First-principles data

BEEF-vdW, on RPBE's structures gives a hexagonal Zr5Al3N(10-10) slab [P6_3/mcm, #193] a BEEF-vdW hydrogen adsorption energy E_ads of -0.73 eV.
BEEF-vdW, on RPBE's structures gives a tetragonal Y4InBi3As(001) slab [P4/nmm, #129] (slab: large) a BEEF-vdW hydrogen adsorption energy E_ads of 0.72 eV, an E_ads of CO (BEEF-vdW) of -0.63 eV and a BEEF-vdW adsorption energy difference E_ads(H) − E_ads(CO) of 1.35 eV.
BEEF-vdW, on RPBE's structures gives a cubic RuGe(110) slab [Pm-3m, #221] (slab: large) a BEEF-vdW hydrogen adsorption energy E_ads of -0.11 eV.
BEEF-vdW, on RPBE's structures predicts that a tetragonal Sc10Zr5Ru10Ag9Si(001) slab [I4, #79] has a BEEF-vdW hydrogen adsorption energy E_ads of -0.75 eV, an E_ads of CO (BEEF-vdW) of -2.94 eV and a BEEF-vdW adsorption energy difference E_ads(H) − E_ads(CO) of 2.19 eV.
BEEF-vdW, on RPBE's structures predicts that the (10-11) surface of NbN [P-62m] (slab: large) has a BEEF-vdW hydrogen adsorption energy E_ads of -0.72 eV, a BEEF-vdW nitrogen adsorption energy E_ads of -0.90 eV and a difference in adsorption energies ΔE_ads(H) − ΔE_ads(N) at the BEEF-vdW level of 0.18 eV.
BEEF-vdW, on RPBE's structures gives a trigonal Ti2Al2N(0001) slab [P-3m1, #164] (slab: large) a BEEF-vdW hydrogen adsorption energy E_ads of -0.18 eV, a BEEF-vdW nitrogen adsorption energy E_ads of -1.91 eV and a difference in adsorption energies ΔE_ads(H) − ΔE_ads(N) at the BEEF-vdW level of 1.73 eV.
BEEF-vdW, on RPBE's structures predicts that a tetragonal YPd5As(001) slab [P4/mmm, #123] (slab: large) has a BEEF-vdW hydrogen adsorption energy E_ads of -0.26 eV, a BEEF-vdW oxygen adsorption energy E_ads of 1.28 eV and a difference in adsorption energies ΔE_ads(H) − ΔE_ads(O) at the BEEF-vdW level of -1.54 eV.
BEEF-vdW, on RPBE's structures predicts that a rhombohedral NiCo3Sn6Te6(02-21) slab [R-3, #148] has a BEEF-vdW hydrogen adsorption energy E_ads of -0.25 eV, a BEEF-vdW oxygen adsorption energy E_ads of 0.74 eV and a difference in adsorption energies ΔE_ads(H) − ΔE_ads(O) at the BEEF-vdW level of -1.00 eV.
BEEF-vdW, on RPBE's structures gives a triclinic Ni7RhAs7Se8S(100) slab [P1, #1] a BEEF-vdW hydrogen adsorption energy E_ads of -0.09 eV.
BEEF-vdW, on RPBE's structures gives a tetragonal Sr3Ir8Ge7Si(001) slab [P4mm, #99] (slab: large) a BEEF-vdW hydrogen adsorption energy E_ads of -0.19 eV, an E_ads of CO (BEEF-vdW) of -0.08 eV and a BEEF-vdW adsorption energy difference E_ads(H) − E_ads(CO) of -0.11 eV.
BEEF-vdW, on RPBE's structures predicts that a monoclinic HfTi2CN2(51-1) slab [C2/m, #12] has a BEEF-vdW hydrogen adsorption energy E_ads of 0.06 eV.
BEEF-vdW, on RPBE's structures predicts that an orthorhombic CaNi4Ga(010) slab [Cmmm, #65] (slab: large) has a BEEF-vdW hydrogen adsorption energy E_ads of -0.39 eV, a BEEF-vdW nitrogen adsorption energy E_ads of -0.54 eV and a difference in adsorption energies ΔE_ads(H) − ΔE_ads(N) at the BEEF-vdW level of 0.15 eV.